Crystal & Space group & System & Functional & Remark & Result \\
\hline
monoclinic Ga$_2$O$_3$ & - & Be–C complex (Be$_\text{Ga}$–C$_\text{O}$), charge 0, spin 1/2, on the Ga site with 4 O at a mean 1.84 Å and the O site with 3 Ga at a mean 1.87 Å, about C1 symmetry, nucleus: Ga with 4 O at 1.92 to 2.19 Å and 1 C at 1.99 Å, 1.99 Å from the atom with the most spin & PBEsol on HSE06 geometries & this charge is never the stable one; the isotropic part lacks core polarization & Fermi contact term for ⁶⁹Ga -57.0 MHz; dipolar hyperfine coupling T(⁶⁹Ga) (A∥ = A$_{iso}$ + 2T) 5.51 MHz \\
HCHO* → HCO* + H* on Ir(111) precovered with 7.8 Cl/nm² & - & in-plane cell area 1.03 nm² & r²SCAN+rVV10//rev-vdW-DF2 & the same calculation in rev-vdW-DF2 missed its lab check on clean surfaces' barriers; the layer rearranges into a higher form than its reference, and a lower one may exist; an adsorbed state may be short-lived; the search may have missed a lower arrangement of the layer & barrier height from the adsorbed reactant to the transition state 0.38 eV \\
single adatom of Ga on a one-layer-thick WS$_2$ sheet & - & - & transition-state theory on PBEsol with r²SCAN+rVV10's prefactor & the same calculation in r2SCAN+rVV10 missed its lab check on barriers; only a scale, as the barrier is under 3 kT & Γ$_{hop}$ per path in the easiest direction at 400 °C 1.3e+11 s⁻¹ \\
V_O near the Al$_2$SiO$_5$/GaN(0001) interface & - & 4.0 Å into amorphous Al$_2$SiO$_5$ from interface 1 (Ga face, (0001), of GaN against Al$_2$SiO$_5$), site bonded to 2 Al + 1 Si & r²SCAN & one site in one model; a metastable level in HSE06; a nearby site is lower; a lower state of another sort isn't counted; includes a wider rearrangement of the stack; the same calculation in HSE06 missed its lab check & +1/0 CTL relative to the GaN VBM 1.60 eV \\
aminated monoclinic HfO$_2$(001) with 3.8 bridging NH$_2$ and 3.8 bridging OH per nm² & - & band of the rock of CH3 bonded to Si (the highest in wavenumber of 3 such; 3 modes per cell) at the reacting site after the step N-H* + SiMe3(NMe2) → N-SiMe3* + HNMe2, in-plane cell area of 1.1 nm² & r²SCAN+rVV10 & not checked against measurements; the product may have lower forms & IR intensity per cell from the dynamic dipole normal to the surface 140 km/mol \\
clean (100) surface of TiN & - & one impact of a neutral 50 eV Ar atom, incident at 55° from the normal, on a line that passes 1.89 Å from N at the top and 1.72 Å from Ti 0.2 Å below the top, slab at 0 K, depths below the host's highest atom, negative above it & r²SCAN molecular dynamics & one trajectory, not a mean & kinetic energy of the projectile at t = 0.8 fs 50.03 eV; kinetic energy of the projectile at t = 5 fs 49.98 eV; kinetic energy of the projectile at t = 9.2 fs 49.95 eV; kinetic energy of the projectile at t = 13.4 fs 49.85 eV; kinetic energy of the projectile at t = 17.6 fs 49.40 eV; kinetic energy of the projectile at t = 21.8 fs 48.18 eV \\
CH$_3$CH$_2$I* → CH$_3$CHI* + H* step on ruthenium(0001) carrying 1.9 preadsorbed 1,3-cyclohexadiene (chd) molecules per nm² & - & 1.59 nm² cell, chd: 1,3-cyclohexadiene & RPBE//rev-vdW-DF2 & an adsorbed state may be short-lived; only an estimate, as no saddle converged; further bonds break past the saddle; the top lies below the separated reactants or products & reverse barrier referenced to the products adsorbed separately -0.89 eV \\
aqueous cleavage of the Si-Si bond of SiH-Si at a corner of a ten-atom cage cut from silicon and capped with H, as on a (111) face (a cluster model of silicon) by water (helped by H3PO4) & - & plus 3 explicit H2O, etchant conc. 1 M, proceeding associatively & r²SCAN-D4/SMD//B3LYP-D4 & this method missed its lab check; in ωB97M-V/SMD it lies below a neighboring minimum, so is no barrier from that side & Gibbs free energy ΔG at 25 °C of the second transition state, in which the Si–Si bond breaks, referenced to infinitely separated reactants 140.4 kJ mol⁻¹; free energy of the third transition state (2 hydrogen transfers) relative to the isolated reactants at 25 °C 120.6 kJ mol⁻¹ \\
4H-SiC & P6$_3$mc, no. 186 & P–Sc complex (P$_\text{Si}$–Sc$_\text{Si}$), 4H polytype, charge 0, C1 symmetry, local vibrational mode: the only one, mostly of atoms other than the defect's P, in a phonon gap & r²SCAN & its lab check passed, but had no case like this & Δν$_{harm}$ (¹²C→¹³C, one C at 1.74 Å from defect P) -16.1 cm⁻¹ \\
NH$_2$/NH-terminated β-Si$_3$N$_4$(10$\bar{1}$0) (4.5 NH$_2$ nm⁻², 4.5 NH nm⁻²) & - & band of the antisymmetric Hf-N stretch of N bonded to two C and Hf (mixed with the rock of CH3 bonded to N; one mode per cell) at the reacting site after the step N-H* + Hf(NMe2)4 → N-Hf(NMe2)3* + HNMe2, in-plane cell area of 1.3 nm² & PBEsol & the product may have lower forms & average length of the bonds undergoing the stretching vibration 2.075 Å \\
Nb/Ag(100) (single adatom) & - & - & r²SCAN+rVV10 & - & energy change when the adatom swaps with a surface atom -0.933 eV \\
W/o-Hf$_{0.5}$Zr$_{0.5}$O$_2$/W stack in short circuit ((001)-oriented Pca2_1 film, (110)-oriented metal) & - & 8 cation planes thick, ordered alloy, bcc W strained to fit the film, abrupt single-domain model, polarization counted from cubic fluorite, with Mo in place of all the outermost cations and 1 O added for each outermost cation at its top interface, polarized away from the top interface, planes counted from the interface that the polarization points away from & r²SCAN+rVV10 & not checked against measurements & g(E$_F$) for cation layer 7 0.0084 per eV per cation; g(E$_F$) for cation layer 8 0.21 per eV per cation \\
otherwise H-covered 2×1 surface of diamond(001) & - & reaction H(g) + CH3* → CH4(g) (abstraction by a radical) at a surface C atom, H bonded to a neighbouring C, A = 1.01 nm² per cell & r²SCAN+rVV10 & not checked against measurements & ΔE$_{ads}$ before reaction (negative if bound) -0.03 eV; overall reaction energy, from separated reactants to separated products -0.91 eV; reaction energy from separated reactants to adsorbed products, before desorption -1.03 eV; ΔE$_{des}$ of the gaseous product 0.12 eV \\
gaseous LaBr2 & - & name: lanthanum dibromide & binary-encounter-Bethe (BEB) theory on G0W0 levels//ωB97X-D3(BJ) & not checked against measurements & k$_{ion}$ (Maxwellian electrons, k$_{BT}$ = 2 eV) 2.1e-15 m³/s; k$_{ion}$ (Maxwellian electrons, k$_{BT}$ = 3 eV) 1e-14 m³/s; k$_{ion}$ (Maxwellian electrons, k$_{BT}$ = 5 eV) 4.3e-14 m³/s; k$_{ion}$ (Maxwellian electrons, k$_{BT}$ = 10 eV) 1.6e-13 m³/s \\
amorphous SiO$_2$ capped with amorphous ZrO$_2$ & - & Si atom (bonded to 3 O at 1.54 to 1.56 Å; 2.2 Å from the defect's centre; 3.6 Å into the amorphous SiO2 from the interface) at an O vacancy (charge +2; 3.1 Å into the amorphous SiO2 from the interface) in a stack & HSE06 ΔSCF & atoms' shifts narrowly missed their lab check; one small model of the interface; the frozen core made Si's shifts 12% too large in test molecules & ΔBE(Si 2p) vs. the interior mean of defect-free amorphous SiO$_2$ 2.20 eV \\
F-modified W(110) (4.7 F nm⁻² added to the bare surface) & - & recoil ejection of F from the surface, F bonded to 3 W atoms of the slab and 0.12 Å lower than the highest atom, initial velocity along the outward normal, 0.85 nm² supercell, T = 0 K & PBEsol on r²SCAN geometries & the same calculation in r2SCAN missed its lab check on differences between elements' cohesive energies & vertical dissociation energy for removing a neutral fluorine atom at fixed geometry 5.49 eV \\
α-quartz SiO$_2$ & - & Ge–vacancy complex (Ge$_\text{Si}$–V$_\text{Si}$), charge-state-specific ground-state geometry & r²SCAN & depends on the cell's size; not checked against measurements & trace of the relaxation volume tensor for q = -1, E$_F$ at the VBM -32.5 Å^3; relaxation volume (charge state -1, electron reservoir at the CBM) -47.4 Å^3 \\
Si$_2$H$_6$* dissociation to SiH$_3$SiH$_2$* + H* on the (112) face of Si-terminated tetragonal MoSi$_2$ carrying 1.8 C$_6$H$_6$ per nm² & - & in-plane cell area 1.65 nm² & harmonic transition-state theory on RPBE//rev-vdW-DF2 & DFT didn't follow the whole path & log10 of the reactive uptake coefficient at 300 °C, excluding site blocking by the layer -10.5 \\
amorphous InZnO_x (In/Zn = 1/2) & - & O atom (bonded to 2 In and 2 Zn; 3.14 Å from the defect) at interstitial H (charge +1; as a hydroxyl; nearest metals Zn at 2.3 Å, Zn at 2.4 Å, Zn at 2.5 Å, In at 2.6 Å and Zn at 2.7 Å) & r²SCAN & not checked against measurements; a learned potential made the glass; includes a lasting rearrangement of the glass; without the cell's charged background, about 0.2 eV higher per unit of positive charge; with the core hole its sign may differ & initial-state O 1s core-level binding energy shift relative to the O average in the defect-free film 0.12 eV; initial-state O 1s core-level binding energy shift relative to the same atom in the defect-free structure 0.07 eV \\
bare wurtzite ZnO(10-10) & - & reaction WF5* → WF4* + F* (further dissociation; following WF6 → WF5* + F*; the grafted W is bonded to one O of the surface), 1.34 nm² cell & transition-state theory on RPBE//r²SCAN+rVV10 & not checked against measurements; this method's largest rise lies between other states & log10(k/s⁻¹) from an intermediate at 100 °C 10.3; log10(k/s⁻¹) from an intermediate at 200 °C 11.0; log10(k/s⁻¹) from an intermediate at 300 °C 11.4; log10(k/s⁻¹) from an intermediate at 400 °C 11.7 \\
V_As near the Al$_2$O$_3$/In$_{0.5}$Ga$_{0.5}$As(110) interface & - & IF 2, lower (110) In$_{0.5}$Ga$_{0.5}$As face against Al$_2$O$_3$, depth 9.1 Å in In$_{0.5}$Ga$_{0.5}$As, NN: 2 Ga, 2 In & HSE06 & one site in one model; one charge is only metastable; this method missed its lab check; includes rebonding & defect transition level above the valence band of In$_{0.5}$Ga$_{0.5}$As for charge -1 → -2, without lattice relaxation after the transition 1.37 eV; energy gained by relaxing the defect in charge state -2 from the geometry of charge state -1 0.17 eV; ΔQ between the relaxed geometries of charge states -1 and -2 15.4 amu^½ Å \\
HfZrO$_4$ & Cmmm, no. 65 & interstitial Ag atom & DD-RSH-CAM & - & nearest-neighbor Ag-O distance (charge state +3) 1.92 Å; nearest-neighbor Ag-O distance (charge state +2) 2.00 Å; nearest-neighbor Ag-O distance (charge state +1) 2.16 Å; nearest-neighbor Ag-O distance (charge state -1) 2.25 Å \\
amorphous 2:1:1 indium-gallium-zinc oxide & - & In atom (bonded to 6 O; 3.69 Å from the defect) at an O vacancy (charge 0; the missing O was bonded to 1 In, 2 Ga and 1 Zn; nearest metals Ga at 1.6 Å, Ga at 1.6 Å, In at 2.2 Å, Zn at 2.4 Å and In at 3.7 Å) & HSE06 on r²SCAN geometries & such values missed their lab check, which had only other elements; a learned potential made the glass & quadrupole coupling constant C_Q of ¹¹⁵In -227 MHz \\
alpha-Al$_2$O$_3$ & - & C–Si complex (C$_\text{Al}$–Si$_\text{Al}$), charge +1, spin 1/2, about C3 symmetry, nucleus: Al with 6 O at 1.84 to 1.97 Å, 2.84 Å from the atom with the most spin, mean of 3 alike & HSE06 & the isotropic part lacks core polarization & smallest-magnitude principal value of the ²⁷Al hyperfine tensor 1.54 MHz; intermediate-magnitude principal component of A(²⁷Al) 1.63 MHz; largest-magnitude principal component of A(²⁷Al) 4.47 MHz \\